formula	symmetry	case	method	result
B2 PdCu	-	Ti_Pd, 1 of 16 replaced	DFT (r2SCAN)	a-axis length 2.980 Å; doped-site bond distance d_avg, averaged over the 8 nearest neighbours 2.597 Å; volumetric strain based on volume per atom 0.021 %
Hf2ZrO	Pnna	-	DFT (r2SCAN)	a-axis length 5.558 Å; b-axis length 5.138 Å; c lattice constant 9.788 Å; theoretical density 11.03 g/cm³; mean nearest-neighbor separation 2.272 Å; minimum distance between any two atoms 2.259 Å
Ra2ScCuO4	P4/mmm	Sn_Sc, 1 of 4 replaced	DFT (r2SCAN)	a-axis length 4.198 Å; c lattice constant 7.972 Å; doped-site bond distance d_avg, averaged over the 6 nearest neighbours 2.089 Å; volumetric strain based on volume per atom -0.268 %
Sc3Zn4Al2	C2/m	-	DFT (r2SCAN)	a-axis length 9.919 Å; b-axis length 4.336 Å; c lattice constant 8.203 Å; theoretical density 4.732 g/cm³; mean nearest-neighbor separation 2.628 Å; interaxial angle β in the conventional cell 116.4 deg
Sc2Ag3Ga2	C2/m	Hg_Ga, 1 of 8 replaced	DFT (r2SCAN)	a-axis length 4.147 Å; b-axis length 19.13 Å; c lattice constant 3.252 Å; doped-site bond distance d_avg, averaged over the 11 nearest neighbours 2.907 Å; volumetric strain based on volume per atom 1.454 %
PdP3	Im-3	As substituting for P, 1 in 24	DFT (r2SCAN)	a-axis length 8.203 Å; doped-site bond distance d_avg, averaged over the 4 nearest neighbours 2.418 Å; volumetric strain based on volume per atom 0.860 %
MgLaCuGa	F-43m	In substituting for Mg, 1 in 8	DFT (r2SCAN)	a-axis length 6.996 Å; doped-site bond distance d_avg, averaged over the 8 nearest neighbours 3.072 Å; volumetric strain based on volume per atom -0.024 %
MnCo2Ge	P4/mmm	Si_Ge, dopant: Si, 25%	DFT-PBEsol	a-axis length 3.888 Å; c lattice constant 2.974 Å; doped-site bond distance d_avg, averaged over the 14 nearest neighbours 2.591 Å; volumetric strain based on volume per atom -1.253 %